DFT results

Within harmonic transition-state theory on optB88-vdW//rev-vdW-DF2, the surface reaction MoOBr3_ads → MoBr3_ads + O_ads on tetragonal MoSi2(110) terminated by both Mo and Si atoms (remark: the same calculation in rev-vdW-DF2 missed its lab check on barriers; no saddle, as the path falls straight to the products) is found to have a log10 of the forward rate constant in s⁻¹ at 200 °C of 4.6, a log10 of the forward rate constant in s⁻¹ at 300 °C of 6.0, a log10 of the forward rate constant in s⁻¹ at 400 °C of 7.0 and a log10 of the reverse rate constant in s⁻¹ at 300 °C, per site at unit coverages of 8.3.
the reaction cyclo[C(C(CH2)(CH3))CH(O)CHC(CH2)CHCH]* → cyclo[C(C(CH2)2)CH(O)CHC(CH2)CHCH]* + H* on Ru(0001) was studied in harmonic transition-state theory on r2SCAN+rVV10//rev-vdW-DF2 (remark: the same calculation in rev-vdW-DF2 missed its lab check on barriers), where its log10 of the forward rate constant in s⁻¹ at 200 °C equals 13.0, its log10 of the forward rate constant in s⁻¹ at 300 °C equals 13.0, its log10 of the forward rate constant in s⁻¹ at 400 °C equals 13.0 and its log10 of the reverse rate constant in s⁻¹ at 300 °C, per site at unit coverages equals 6.3.
Within harmonic transition-state theory on rev-vdW-DF2, the reaction Ti(CH3)2(Cp)* → Ti(CH3)(Cp)* + CH3* on N/Ti-terminated TiN(100) (remark: this method missed its lab check on barriers) is found to have a log10 of the forward rate constant in s⁻¹ at 200 °C of 1.2, a log10 of the forward rate constant in s⁻¹ at 300 °C of 3.4, a log10 of the forward rate constant in s⁻¹ at 400 °C of 4.8 and a log10 of the reverse rate constant in s⁻¹ at 300 °C, per site at unit coverages of 7.3.
Within harmonic transition-state theory on r2SCAN+rVV10//rev-vdW-DF2, the reaction Mo(PhEt)2* → Mo(cyclo[C(CHCH3)CHCHCHCHCH])(PhEt)* + H* on Mo(110) precovered with 4.6 CN per nm² (1.75 nm² cell, PhEt: ethylbenzene) (remark: the same calculation in rev-vdW-DF2 missed its lab check on clean surfaces' barriers) is found to have a log10 of the forward rate constant in s⁻¹ at 200 °C of 9.1, a log10 of the forward rate constant in s⁻¹ at 300 °C of 9.8, a log10 of the forward rate constant in s⁻¹ at 400 °C of 10.2 and a log10 of the reverse rate constant in s⁻¹ at 300 °C, per site at unit coverages of 4.2.
the elementary step SiI2CH2CHCH2* → CH2CHCH2* + SiI2* on CoSi(100) with mixed Co/Si termination was studied in harmonic transition-state theory on RPBE//rev-vdW-DF2 (remark: a pose with a barely broken bond is lower; close to its periodic image, so may depend on the cell's size), where its log10 of the forward rate constant in s⁻¹ at 200 °C equals 4.7, its log10 of the forward rate constant in s⁻¹ at 300 °C equals 6.1 and its log10 of the forward rate constant in s⁻¹ at 400 °C equals 7.1.
Within harmonic transition-state theory on rev-vdW-DF2, the bond scission of adsorbed CNH that gives CN* and H* on tungsten (110) (remark: this method missed its lab check on barriers) is found to have a log10 of the forward rate constant in s⁻¹ at 200 °C of 4.2, a log10 of the forward rate constant in s⁻¹ at 300 °C of 5.8, a log10 of the forward rate constant in s⁻¹ at 400 °C of 6.9 and a log10 of the reverse rate constant in s⁻¹ at 300 °C, per site at unit coverages of -2.3.
Within harmonic transition-state theory on r2SCAN+rVV10//rev-vdW-DF2, Ir(CH2CHCH2)2(CH2CCH2)* → Ir(CH2CHCH2)2* + CH2CCH2* on Ir(211) (remark: the same calculation in rev-vdW-DF2 missed its lab check on barriers) is found to have a log10 of the forward rate constant in s⁻¹ at 200 °C of 12.3, a log10 of the forward rate constant in s⁻¹ at 300 °C of 12.4, a log10 of the forward rate constant in s⁻¹ at 400 °C of 12.5 and a log10 of the reverse rate constant in s⁻¹ at 300 °C, per site at unit coverages of 7.5.
the reaction CH2CHCH2* + O* → CH2CCH2* + OH* on Cu(111) was studied in harmonic transition-state theory on optB88-vdW//rev-vdW-DF2 (remark: the same calculation in rev-vdW-DF2 missed its lab check on barriers), where its log10 of the forward rate constant in site⁻¹ s⁻¹ at 200 °C and unit coverages equals 1.7, its log10 of the forward rate constant in site⁻¹ s⁻¹ at 300 °C and unit coverages equals 3.7, its log10 of the forward rate constant in site⁻¹ s⁻¹ at 400 °C and unit coverages equals 5.0 and its log10 of the reverse rate constant in s⁻¹ at 300 °C, per site at unit coverages equals 7.1.
the surface reaction CH3NC(CH3)(O)NCH3(ads) → Me-amd(ads) + O(ads) on Rh(111) (Me-amd: N,N'-dimethylacetamidinate) was studied in harmonic transition-state theory on r2SCAN+rVV10//rev-vdW-DF2 (remark: the same calculation in rev-vdW-DF2 missed its lab check on barriers; the slab's lower magnetic state isn't used), where its log10 of the forward rate constant in s⁻¹ at 200 °C equals 8.0, its log10 of the forward rate constant in s⁻¹ at 300 °C equals 9.0, its log10 of the forward rate constant in s⁻¹ at 400 °C equals 9.7 and its log10 of the reverse rate constant in s⁻¹ at 300 °C, per site at unit coverages equals -1.4.
Within harmonic transition-state theory on RPBE//rev-vdW-DF2, the reaction TaH(Cp)* → Ta(Cp)* + H* on N-terminated ε-TaN(10-11) is found to have a log10 of the forward rate constant in s⁻¹ at 200 °C of 7.9, a log10 of the forward rate constant in s⁻¹ at 300 °C of 8.9, a log10 of the forward rate constant in s⁻¹ at 400 °C of 9.6 and a log10 of the reverse rate constant in s⁻¹ at 300 °C, per site at unit coverages of 9.4.
Within harmonic transition-state theory on rev-vdW-DF2, the reaction CH2C(O)CHC(CH2)O* + O* → CH2C(O)CHC(CH)O* + OH* on Co(0001) (remark: this method missed its lab check on barriers) is found to have a log10 of the forward rate constant in site⁻¹ s⁻¹ at 200 °C and unit coverages of -2.0, a log10 of the forward rate constant in site⁻¹ s⁻¹ at 300 °C and unit coverages of 0.7, a log10 of the forward rate constant in site⁻¹ s⁻¹ at 400 °C and unit coverages of 2.6 and a log10 of the reverse rate constant in s⁻¹ at 300 °C, per site at unit coverages of 4.9.
Within harmonic transition-state theory on RPBE//rev-vdW-DF2, *CH2N → *CH2 + *N on Al3Ti(110) (Al-terminated) is found to have a log10 of the forward rate constant in s⁻¹ at 200 °C of 1.3, a log10 of the forward rate constant in s⁻¹ at 300 °C of 3.4, a log10 of the forward rate constant in s⁻¹ at 400 °C of 4.9 and a log10 of the reverse rate constant in s⁻¹ at 300 °C, per site at unit coverages of 1.1.